First-principles data

Compound	Symmetry	Theory	Remark	net spin moment [μB/atom]
monoclinic ZrInCuTe4	Pc	r2SCAN+rVV10	-	0.00
monoclinic MoIn2O3	Pm	r2SCAN	the magnetic order is undecided	0.00
orthorhombic Ni3WP4	Pca2_1	r2SCAN+rVV10	-	0.00
monoclinic InYBa3Sb4	C2/m	r2SCAN	-	0.00
orthorhombic ordered BeTe0.5Se0.5	Pmn2_1	r2SCAN+rVV10	-	0.00
triclinic Cu5YS4	P-1	r2SCAN+rVV10	-	0.00
TiMn2N	I4/mmm	r2SCAN	-	0.00
NbNi3Se5	Pmn21	r2SCAN+rVV10	-	0.00
orthorhombic Pd3NdH4	Imm2	r2SCAN+rVV10	4f moments left out	0.00
orthorhombic NbCrYO6	Pmn2_1	r2SCAN+U	the magnetic order is undecided	0.22
triclinic Ga2Ge3N4	P-1	r2SCAN	-	0.00
orthorhombic TaRuHfO7	Pna2_1	r2SCAN+rVV10	-	0.00
trigonal Na2KSb	P-3m1	HSEsol	-	0.00
tetragonal Mn5S8	P-4	r2SCAN+rVV10	-	0.85
monoclinic RuAu2O3	Pm	r2SCAN	-	0.04
Rb4MnCl6	R-3c	r2SCAN+U+rVV10	the magnetic order is undecided	0.00
rhombohedral IrAuO4	R-3m	r2SCAN	the magnetic order is undecided	0.12
Sr5As2S2	Pmc21	r2SCAN	-	0.00
orthorhombic ordered MnSe0.5S0.5	Pmma	r2SCAN	-	0.00
orthorhombic ordered Cs0.25K0.5Li0.25Ge0.5Si0.5	P2_12_12_1	r2SCAN	-	0.00
Gd2TaO5	P21/c	r2SCAN	-	0.00
Mo2CrAl3Ge3	Fdd2	r2SCAN	-	0.33
hexagonal Ge2WN4	P6_3/mmc	r2SCAN	-	0.00
monoclinic ZrNiSe5	C2/m	r2SCAN+rVV10	the magnetic order is undecided	0.02